Simulation summary

crystal, symmetry, method, transverse wave speed c_T in a polycrystalline solid [km s⁻¹], θ_D from the mean sound velocity [K]
Be4Te3S, P-43m, PBEsol, 3.101, 376.8
InGaAlSb3, Imm2, PBEsol, 2.248, 237.8
Be2TeSe, P-4m2, PBEsol, 3.099, 379.8
Ba2AlGaSi2H2, Cm, PET-OMAD-S (machine-learned potential), 2.876, 347.3
Sr3Ga3Si2GeH3, R3, PET-OMAD-S (machine-learned potential), 2.822, 353.0
Cu2IBr, P-4m2, PET-OMAD-S (machine-learned potential), 1.576, 183.2